Calculations on InGa3As4 (Amm2) (+4.5% biaxial strain in the (001) plane, other dimensions held) with r2SCAN yield a lowest optical phonon frequency at Γ (imaginary shown as negative) of 55.62 cm-1. Calculations on Ge3S2Se (P-3m1) with MACE-MPA-0 (machine-learned potential) yield a lowest optical phonon frequency at Γ (imaginary shown as negative) of -72.87 cm-1. With PET-OMat-S (machine-learned potential), we obtain for ordered Sn0.5Ge0.5Te (Cm) a lowest optical phonon frequency at Γ (imaginary shown as negative) of 65.08 cm-1. Calculations on Bi3Ga2In (P3m1) with PET-OMAD-S (machine-learned potential) yield a lowest optical phonon frequency at Γ (imaginary shown as negative) of 21.09 cm-1. Calculations on In3BP2As2 (Pmm2) with PET-OMAD-S (machine-learned potential) yield a lowest optical phonon frequency at Γ (imaginary shown as negative) of 47.69 cm-1. With PET-MAD-S 1.6 (machine-learned potential), we obtain for ordered In0.5Ga0.5Se (P4/mmm) a lowest optical phonon frequency at Γ (imaginary shown as negative) of -38.53 cm-1. With vdW-DF-C09, we obtain for MoSnS4 (P-6m2) a lowest optical phonon frequency at Γ (imaginary shown as negative) of 42.36 cm-1. With PBEsol, we obtain for zinc-blende SiGe (F-43m) (-2.25% biaxial strain in the (001) plane) a lowest optical phonon frequency at Γ (imaginary shown as negative) of 419.2 cm-1.